{"compound": "SnSbP", "space_group": "Cm", "method": "r²SCAN+rVV10", "states at Fermi level with spin-orbit coupling [per eV per atom]": 0.21}
{"compound": "WCo₃", "space_group": "#187", "method": "r²SCAN", "states at Fermi level with spin-orbit coupling [per eV per atom]": 0.95, "cohesive energy with spin-orbit coupling [eV/atom]": 5.06}
{"compound": "Ga₂BiAs", "space_group": "#160", "method": "r²SCAN+rVV10", "states at Fermi level with spin-orbit coupling [per eV per atom]": 0.05}
{"compound": "IrPtZnGa", "space_group": "F-43m", "method": "r²SCAN", "states at Fermi level with spin-orbit coupling [per eV per atom]": 0.43}
{"compound": "EuPdPtAl₂", "space_group": "#129", "method": "r²SCAN", "states at Fermi level with spin-orbit coupling [per eV per atom]": 0.83}
{"compound": "Zr₂AuAl", "space_group": "#47", "method": "r²SCAN", "states at Fermi level with spin-orbit coupling [per eV per atom]": 0.68}
{"compound": "FeCuSn₄", "space_group": "#140", "method": "r²SCAN", "states at Fermi level with spin-orbit coupling [per eV per atom]": 0.30}
{"compound": "VIrPt₂", "space_group": "#123", "method": "r²SCAN", "states at Fermi level with spin-orbit coupling [per eV per atom]": 0.94, "cohesive energy with spin-orbit coupling [eV/atom]": 5.79}
{"compound": "Hf₄IrPt₃", "space_group": "#25", "method": "r²SCAN", "states at Fermi level with spin-orbit coupling [per eV per atom]": 0.58, "cohesive energy with spin-orbit coupling [eV/atom]": 6.91}
{"compound": "MnAu₁₂Zn₃", "space_group": "#187", "method": "r²SCAN", "states at Fermi level with spin-orbit coupling [per eV per atom]": 0.29}
{"compound": "Cu₂AuSbS₄", "space_group": "#121", "method": "r²SCAN", "states at Fermi level with spin-orbit coupling [per eV per atom]": 0.05}
{"compound": "Pt₄InBi₁₂", "space_group": "#204", "method": "r²SCAN+rVV10", "states at Fermi level with spin-orbit coupling [per eV per atom]": 0.50}
{"compound": "La6SbTe5", "space_group": "C2/m", "method": "r²SCAN+rVV10", "states at Fermi level with spin-orbit coupling [per eV per atom]": 0.61}
{"compound": "Sr₆Au₂In", "space_group": "#71", "method": "r²SCAN", "states at Fermi level with spin-orbit coupling [per eV per atom]": 0.77}
{"compound": "In₃Te₂", "space_group": "#166", "method": "r²SCAN+rVV10", "states at Fermi level with spin-orbit coupling [per eV per atom]": 0.33}
{"compound": "LaUPu₂O₈", "space_group": "#47", "method": "r²SCAN", "states at Fermi level with spin-orbit coupling [per eV per atom]": 0.37}